Calculated properties

La$_{2}$PdGa$_{7}$ [P4mm] by r2SCAN meta-GGA -> unscreened plasma energy of the conduction electrons 3.30 eV, minimum Drude plasma frequency over polarization directions 2.38 eV, energy of the lowest plasmon mode 13.52 eV, quasi-static Q$_{LSPR}$ (−ε$_{1}$/ε$_{2}$) at 633 nm 0.17, solar absorptance of an opaque sample 36 %, daylight transmission at 10 nm thickness 18 %
IrPdPt [P3m1] by r2SCAN meta-GGA -> unscreened plasma energy of the conduction electrons 7.00 eV, minimum Drude plasma frequency over polarization directions 6.43 eV, quasi-static Q$_{LSPR}$ (−ε$_{1}$/ε$_{2}$) at 633 nm 1.2, solar absorptance of an opaque sample 18 %, daylight transmission at 10 nm thickness 16 %, hyperbolic bandwidth 0.00 eV
Er2Mg2Ru [I4/mmm] by r2SCAN meta-GGA -> unscreened plasma energy of the conduction electrons 4.67 eV, minimum Drude plasma frequency over polarization directions 4.36 eV, energy of the lowest plasmon mode 12.32 eV, quasi-static Q$_{LSPR}$ (−ε$_{1}$/ε$_{2}$) at 633 nm 0.33, solar absorptance of an opaque sample 39 %, daylight transmission at 10 nm thickness 25 %
Ca$_{4}$Mg$_{3}$Cu$_{2}$ [C2/m] by r2SCAN meta-GGA -> unscreened plasma energy of the conduction electrons 4.01 eV, minimum Drude plasma frequency over polarization directions 3.35 eV, energy of the lowest plasmon mode 9.70 eV, quasi-static Q$_{LSPR}$ (−ε$_{1}$/ε$_{2}$) at 633 nm 1.6, solar absorptance of an opaque sample 24 %, daylight transmission at 10 nm thickness 50 %
Sc4Ni2Sn5 [P2/m] by r2SCAN meta-GGA -> unscreened plasma energy of the conduction electrons 4.12 eV, minimum Drude plasma frequency over polarization directions 3.32 eV, energy of the lowest plasmon mode 14.55 eV, quasi-static Q$_{LSPR}$ (−ε$_{1}$/ε$_{2}$) at 633 nm 0.19, solar absorptance of an opaque sample 38 %, daylight transmission at 10 nm thickness 21 %
Pd$_{6}$AlSe$_{2}$ [I4mm] by r2SCAN meta-GGA -> unscreened plasma energy of the conduction electrons 2.89 eV, minimum Drude plasma frequency over polarization directions 2.07 eV, energy of the lowest plasmon mode 14.87 eV, quasi-static Q$_{LSPR}$ (−ε$_{1}$/ε$_{2}$) at 633 nm 0.40, solar absorptance of an opaque sample 37 %, daylight transmission at 10 nm thickness 23 %
Cu$_{5}$ZnAl$_{2}$ [P4/mmm] by r2SCAN meta-GGA -> unscreened plasma energy of the conduction electrons 8.71 eV, minimum Drude plasma frequency over polarization directions 8.65 eV, energy of the lowest plasmon mode 2.08 eV, width of the transparent window on the high-energy side of the plasmon 0.00 eV, quasi-static Q$_{LSPR}$ (−ε$_{1}$/ε$_{2}$) at 633 nm 1.8, solar absorptance of an opaque sample 24 %
La$_{2}$Pd$_{2}$Zn$_{15}$ [R$\bar{3}$m] by r2SCAN meta-GGA -> unscreened plasma energy of the conduction electrons 3.76 eV, minimum Drude plasma frequency over polarization directions 3.37 eV, energy of the lowest plasmon mode 12.53 eV, quasi-static Q$_{LSPR}$ (−ε$_{1}$/ε$_{2}$) at 633 nm 0.42, solar absorptance of an opaque sample 31 %, daylight transmission at 10 nm thickness 21 %
Ca2Au3ZnSi4 [P-4m2] by r2SCAN meta-GGA -> unscreened plasma energy of the conduction electrons 4.58 eV, minimum Drude plasma frequency over polarization directions 3.46 eV, energy of the lowest plasmon mode 14.99 eV, solar absorptance of an opaque sample 44 %, daylight transmission at 10 nm thickness 32 %, hyperbolic bandwidth 0.00 eV
CaLaCu$_{2}$Si$_{2}$ [P$\bar{3}$m1] by r2SCAN meta-GGA -> unscreened plasma energy of the conduction electrons 3.67 eV, minimum Drude plasma frequency over polarization directions 1.40 eV, energy of the lowest plasmon mode 13.45 eV, quasi-static Q$_{LSPR}$ (−ε$_{1}$/ε$_{2}$) at 633 nm 0.14, solar absorptance of an opaque sample 46 %, daylight transmission at 10 nm thickness 39 %
LaZn2 [P-62m] by r2SCAN meta-GGA -> unscreened plasma energy of the conduction electrons 2.94 eV, minimum Drude plasma frequency over polarization directions 2.55 eV, energy of the lowest plasmon mode 12.37 eV, quasi-static Q$_{LSPR}$ (−ε$_{1}$/ε$_{2}$) at 633 nm 0.33, solar absorptance of an opaque sample 34 %, daylight transmission at 10 nm thickness 18 %
La$_{2}$TiRh$_{4}$Si$_{3}$ [P$\bar{4}$m2] by r2SCAN meta-GGA -> unscreened plasma energy of the conduction electrons 2.96 eV, minimum Drude plasma frequency over polarization directions 1.83 eV, energy of the lowest plasmon mode 15.49 eV, solar absorptance of an opaque sample 47 %, daylight transmission at 10 nm thickness 24 %, hyperbolic bandwidth 0.00 eV
W2Rh3Ir3 [Amm2] by r2SCAN meta-GGA -> unscreened plasma energy of the conduction electrons 4.34 eV, minimum Drude plasma frequency over polarization directions 4.24 eV, solar absorptance of an opaque sample 38 %, daylight transmission at 10 nm thickness 9 %, hyperbolic bandwidth 0.00 eV, average interband ε₂ between 800 and 2500 nm 39
Sr3Pt4Zn4 [Immm] by r2SCAN meta-GGA -> unscreened plasma energy of the conduction electrons 3.95 eV, minimum Drude plasma frequency over polarization directions 3.58 eV, energy of the lowest plasmon mode 6.80 eV, quasi-static Q$_{LSPR}$ (−ε$_{1}$/ε$_{2}$) at 633 nm 0.20, solar absorptance of an opaque sample 43 %, daylight transmission at 10 nm thickness 33 %
SrPdZn$_{4}$ [Pmma] by r2SCAN meta-GGA -> unscreened plasma energy of the conduction electrons 4.97 eV, minimum Drude plasma frequency over polarization directions 3.44 eV, energy of the lowest plasmon mode 10.88 eV, quasi-static Q$_{LSPR}$ (−ε$_{1}$/ε$_{2}$) at 633 nm 1.1, solar absorptance of an opaque sample 28 %, daylight transmission at 10 nm thickness 37 %
Y$_{4}$Ni$_{3}$Pt [Pm] by r2SCAN meta-GGA -> unscreened plasma energy of the conduction electrons 3.49 eV, minimum Drude plasma frequency over polarization directions 2.66 eV, energy of the lowest plasmon mode 12.99 eV, quasi-static Q$_{LSPR}$ (−ε$_{1}$/ε$_{2}$) at 633 nm 0.13, solar absorptance of an opaque sample 40 %, daylight transmission at 10 nm thickness 24 %
La$_{4}$PdPTe$_{2}$ [P2/m] by r²SCAN+rVV10 -> unscreened plasma energy of the conduction electrons 2.00 eV, minimum Drude plasma frequency over polarization directions 1.44 eV, energy of the lowest plasmon mode 11.16 eV, solar absorptance of an opaque sample 63 %, daylight transmission at 10 nm thickness 48 %, hyperbolic bandwidth 0.00 eV
Mg2In3Sn [Fmmm] by r2SCAN meta-GGA -> unscreened plasma energy of the conduction electrons 6.72 eV, minimum Drude plasma frequency over polarization directions 5.64 eV, energy of the lowest plasmon mode 11.90 eV, quasi-static Q$_{LSPR}$ (−ε$_{1}$/ε$_{2}$) at 633 nm 2.1, solar absorptance of an opaque sample 15 %, daylight transmission at 10 nm thickness 19 %
Rh$_{2}$IrSn$_{4}$ [C2/m] by r2SCAN meta-GGA -> unscreened plasma energy of the conduction electrons 4.21 eV, minimum Drude plasma frequency over polarization directions 2.60 eV, energy of the lowest plasmon mode 15.67 eV, solar absorptance of an opaque sample 48 %, daylight transmission at 10 nm thickness 29 %, hyperbolic bandwidth 0.00 eV
Zr$_{4}$PtC$_{2}$ [Cmcm] by r2SCAN meta-GGA -> unscreened plasma energy of the conduction electrons 3.27 eV, minimum Drude plasma frequency over polarization directions 1.69 eV, energy of the lowest plasmon mode 15.78 eV, solar absorptance of an opaque sample 47 %, daylight transmission at 10 nm thickness 35 %, hyperbolic bandwidth 0.00 eV
RuCuZn$_{2}$ [Fm$\bar{3}$m] by r2SCAN meta-GGA -> unscreened plasma energy of the conduction electrons 5.09 eV, energy of the lowest plasmon mode 13.88 eV, quasi-static Q$_{LSPR}$ (−ε$_{1}$/ε$_{2}$) at 633 nm 0.20, solar absorptance of an opaque sample 42 %, daylight transmission at 10 nm thickness 32 %, average interband ε₂ between 800 and 2500 nm 31
B1 Ni3 Zn1 [P6_3/mmc, No. 194] by r2SCAN meta-GGA -> unscreened plasma energy of the conduction electrons 4.48 eV, minimum Drude plasma frequency over polarization directions 3.76 eV, energy of the lowest plasmon mode 17.22 eV, quasi-static Q$_{LSPR}$ (−ε$_{1}$/ε$_{2}$) at 633 nm 0.75, solar absorptance of an opaque sample 37 %, daylight transmission at 10 nm thickness 46 %
La$_{4}$ZnAl$_{2}$ [R$\bar{3}$m] by r2SCAN meta-GGA -> unscreened plasma energy of the conduction electrons 2.56 eV, minimum Drude plasma frequency over polarization directions 2.49 eV, energy of the lowest plasmon mode 11.59 eV, quasi-static Q$_{LSPR}$ (−ε$_{1}$/ε$_{2}$) at 633 nm 0.15, solar absorptance of an opaque sample 40 %, daylight transmission at 10 nm thickness 24 %
Ti$_{2}$Mo$_{4}$Si$_{5}$ [Ibam] by r2SCAN meta-GGA -> unscreened plasma energy of the conduction electrons 2.59 eV, minimum Drude plasma frequency over polarization directions 1.73 eV, energy of the lowest plasmon mode 20.91 eV, solar absorptance of an opaque sample 45 %, daylight transmission at 10 nm thickness 22 %, hyperbolic bandwidth 0.00 eV